## NiAl₂Se₄ (C2/m), at the lattice parameters of NiCo₂Se₄
DFT (r2SCAN) results
density of states within about 0.2 eV of the Fermi level: 0.386 states/eV per atom

## Ag3Cl5 (C2/m), +3% uniaxial strain along [010], other dimensions held
DFT (PBEsol) results
density of states within about 0.2 eV of the Fermi level: 0.281 states/eV per atom
energy relative to the unstrained cell: 1.112 meV/atom
uniaxial stress, positive in tension: 0.620 GPa

## Au₆Cu₂Zn (Fmmm)
HSE12s results
remark: doubtful: it relaxed to a cell whose proportions differ from the given one's by over 8%
density of states within about 0.2 eV of the Fermi level: 0.235 states/eV per atom

## Ge (germanium) (P6₃/mmc)
DFT (r2SCAN) results
density of states within about 0.2 eV of the Fermi level: 0.431 states/eV per atom
mean Fermi velocity: 13.11 10⁵ m/s

## Ga₄BN₄As (R3m), at 1 GPa
MVS results
density of states within about 0.2 eV of the Fermi level: 0.097 states/eV per atom

## FeCo (R-3m)
DFT (r2SCAN) results
remark: doubtful: it relaxed to a cell whose proportions differ from the given one's by over 8%
density of states within about 0.2 eV of the Fermi level: 0.679 states/eV per atom
mean Fermi velocity: 4.182 10⁵ m/s
spin polarisation near the Fermi level: -63.73 %
largest spin moment on one atom: 2.927 μB
experimental value: FeCo (Pm-3m): ordered moment 2.9 μB (for Fe, ordered alloy, neutron diffraction and magnetometer)

## PtBi (platinum monobismuthide) (P6₃/mmc), at the lattice parameters of PtSb
WC results
density of states within about 0.2 eV of the Fermi level: 0.454 states/eV per atom

## simple cubic arsenic
WC results
density of states within about 0.2 eV of the Fermi level: 0.426 states/eV per atom
mean Fermi velocity: 16.32 10⁵ m/s

## BaRuAs (P4/nmm)
optB88-vdW results
density of states within about 0.2 eV of the Fermi level: 0.752 states/eV per atom

## SrIrGe₃ (I4mm)
rev-vdW-DF2 results
density of states within about 0.2 eV of the Fermi level: 0.335 states/eV per atom

## Hf₆Bi₂As (P-62m)
DFT (PBEsol) results
density of states within about 0.2 eV of the Fermi level: 0.762 states/eV per atom
shear modulus (Hill average): 41.97 GPa
Young's modulus (Hill average): 112.6 GPa
elastic constant C11: 168.4 GPa
elastic constant C12: 98.43 GPa
elastic constant C13: 96.92 GPa

## Cu4AgAl5 (P4/mmm), +1.2% uniaxial strain along [110]
DFT (PBEsol) results
density of states within about 0.2 eV of the Fermi level: 0.314 states/eV per atom

## A15 V3Sn (Pm-3n), -0.5% biaxial strain in the (111) plane
r2SCAN+SOC results
remark: doubtful: the average over energy may be far from the value at the Fermi level itself, and can even change the other way
density of states within about 0.2 eV of the Fermi level: 1.419 states/eV per atom

## VCo₆Ge (P4/mmm)
BLYP results
density of states within about 0.2 eV of the Fermi level: 1.145 states/eV per atom
spin polarisation near the Fermi level: -64.29 %
largest spin moment on one atom: 1.515 μB

## Fe2Co5Ni (I4/mmm), -3% uniaxial strain along [001]
PBEsol+SOC results
density of states within about 0.2 eV of the Fermi level: 1.059 states/eV per atom
largest spin moment on one atom: 2.520 μB
largest orbital moment on one atom, in size: 0.070 μB

## Pu₂Au₂In (P4/mbm)
PBEsol+SOC results
remark: not the ground state
density of states within about 0.2 eV of the Fermi level: 2.873 states/eV per atom
largest spin moment on one atom: 4.793 μB
largest orbital moment on one atom, in size: 2.780 μB

## ZnPt4Ni2Pd2 (Imm2), on the lattice of MgPt4Ni2Pd2
r2SCAN+rVV10 results
density of states within about 0.2 eV of the Fermi level: 0.686 states/eV per atom
spin polarisation near the Fermi level: -29.18 %
largest spin moment on one atom: 1.056 μB

## NaSn₂As₂ (R-3m)
DFT (PBEsol) results
density of states within about 0.2 eV of the Fermi level: 0.332 states/eV per atom

## Mg4Sb2N (I4/mmm)
PBEsol+D3(BJ) results
density of states within about 0.2 eV of the Fermi level: 0.407 states/eV per atom

## Y₄Pd₂ZnGa (R-3m), at the lattice parameters of Y₄Cu₂ZnGa
hybrid DFT (HSE06) results
density of states within about 0.2 eV of the Fermi level: 0.545 states/eV per atom

## LaZnIn (P6₃mc)
DFT (PBEsol) results
density of states within about 0.2 eV of the Fermi level: 0.175 states/eV per atom

## CaCoNiSi₂ (I-4m2)
DFT (r2SCAN) results
remark: doubtful: a missing or small moment may come from starting with too little spin, or none
density of states within about 0.2 eV of the Fermi level: 0.689 states/eV per atom

## Ni5Au2Sb (I4/mmm)
hybrid DFT (HSE06) results
remark: doubtful: it relaxed to a cell whose proportions differ from the given one's by over 8%
density of states within about 0.2 eV of the Fermi level: 0.397 states/eV per atom

## PbZn3SeTe3 (Amm2), on the lattice of HgZn3SeTe3
DFT (PBEsol) results
density of states within about 0.2 eV of the Fermi level: 0.243 states/eV per atom